Computed values

At the r2SCAN level, tetragonal PbTiO<sub>3</sub> in P4mm (under 4 GPa pressure) (remark: doubtful) shows an electron effective mass m* of 0.78 m_e. At the GFN1-xTB (tight binding) level, AlB<sub>3</sub>N<sub>4</sub> in Pmm2 (remark: doubtful: it relaxed to a cell whose proportions differ from the given one's by over 8%) shows a mean atomic volume of 11.5 Å3/atom. At the WC level, LiCuAl2 in Fm-3m (remark: without LO-TO splitting) shows a highest phonon wavenumber at q = 0 (without LO–TO splitting) of 427 cm⁻¹. According to PBE+D3(BJ), ZrSnS<sub>4</sub> in P-3m1 (using the TiSnS<sub>4</sub> cell parameters) has a bulk elastic modulus of 56 GPa. According to PBE, ScGaIn<sub>2</sub>O<sub>6</sub> in R3 (shear strain of +1.8% between the [11-20] and [0001] directions) has a calculated VBM–CBM gap of 2.41 eV. At the PBEsol level, a two-dimensional structure of ordered GaSe<sub>0.5</sub>S<sub>0.5</sub> (biaxial in-plane strain ε = -2%) (remark: without LO-TO splitting) shows a highest phonon wavenumber at q = 0 (without LO–TO splitting) of 360 cm⁻¹. According to PBEsol, HgAl<sub>3</sub> in P-6m2 (remark: without LO-TO splitting) has a highest phonon wavenumber at q = 0 (without LO–TO splitting) of 312 cm⁻¹. According to PBEsol, Mg<sub>2</sub>ScGa<sub>3</sub>O<sub>8</sub> in R-3m has an electron effective mass m* of 0.31 m_e. At the PBEsol level, HgZn<sub>3</sub>S<sub>2</sub>Te<sub>2</sub> in P3m1 (-1% equibiaxial strain in (0001)) shows an E<sub>strain</sub> of 1.848 meV atom⁻¹ and an average of the two in-plane principal stresses (tension taken as positive) of -1.083 GPa. According to PBE, MgZnIn<sub>4</sub>O<sub>8</sub> in F-43m (-2% equibiaxial strain in (001)) has an E<sub>strain</sub> of 6.671 meV atom⁻¹ and an average of the two in-plane principal stresses (tension taken as positive) of -3.929 GPa. According to PBE, Sr<sub>2</sub>ZrRuO<sub>6</sub> in I4/m (uniaxial [001] strain of -1%) has a mean atomic volume of 13.2 Å3/atom. According to SevenNet-l3i5 (machine-learned potential), Cs2HgGeBr6 in P4/mmm (-3% biaxial strain in the (001) plane) has an E<sub>strain</sub> of 10.00 meV atom⁻¹ and an average of the two in-plane principal stresses (tension taken as positive) of -1.531 GPa.